Simulation summary

DFT (PBEsol) run on ZrPtP2I2 (Pm) (remark: doubtful: it includes the strain energy of another functional's geometry) finished: formation energy = -0.6 eV/atom
DFT (PBEsol) run on O₂Ti (#227), +2.4% biaxial strain in the (001) plane, other dimensions held finished: electron effective mass = 0.95 m_e [experimental value: unstrained O2Ti (anatase, I41/amd): electron mass = 1 m_e (approximate)]
DFT (r2SCAN) run on CuO₂Zn (#156) finished: density of states within about 0.2 eV of the Fermi level = 0.633 states/eV per atom, mean Fermi velocity = 2.246 10⁵ m/s
DFT (r2SCAN) run on Al₆CuNi₅ (#65), +3.6% shear strain between [001] and [100] finished: density of states within about 0.4 eV of the Fermi level = 0.333 states/eV per atom
DFT (PBE) run on AlFeLa₂O₆ (#123), at 6 GPa (remark: doubtful) finished: magnetic moment = 0.2 μB/atom
HSE06@PBE run on KLaO₆Zr₂ (#38) finished: calculated band gap = 5.2 eV
rev-vdW-DF2 run on MoTe₄W (#12), +0.75% uniaxial strain along [010] finished: lattice constant a = 28.77 Å, lattice constant b = 3.562 Å, lattice constant c = 6.116 Å, density = 8.568 g/cm³, mean distance to the nearest neighbour = 2.732 Å, shortest distance from W to its first shell of neighbours = 2.732 Å
DFT-LDA run on Co₄Fe₃Ni₂Si₃ (#164) finished: magnetic moment = 1.1 μB/atom
r²SCAN+rVV10 run on CuSn2ZnO4 (P4mm), at 2 GPa finished: volume = 14 Å³/atom
HSE06@PBE run on hexagonal La₂O₃ (#164), +0.75% biaxial strain in the (0001) plane finished: calculated smallest direct gap = 5.812 eV [experimental value: La2O3 (C-form, Ia-3): optical gap = 5.6 eV (film, onset of strong absorption, UV absorption edge)]
GFN1-xTB (tight binding) run on AlAs₃Ga₃Sb (#25) finished: volume = 25 Å³/atom
DFT-LDA run on Mg2CdZnO4 (P3m1), at 1.5 GPa finished: calculated smallest direct gap = 0.969 eV
PBEsol+D3(BJ) run on AsB₃P₂ (#44) (remark: doubtful) finished: electron effective mass = 0.30 m_e
PBE+U run on GeNi₂O₇Sr₂ (#4) finished: formation energy = -2.1 eV/atom
rVV10 run on C₅Hf₂Si₄ (#166) finished: density = 6.677 g/cm³, mean distance to the nearest neighbour = 2.002 Å, lattice constant a = 3.140 Å, mean distance from the Hf site to its 3 nearest neighbours = 2.231 Å
DFT (PBEsol) run on C₁₂Li, atomically thin sheet finished: lattice constant a = 4.284 Å, mean distance to the nearest neighbour = 1.499 Å, height between the outermost atoms = 3.737 Å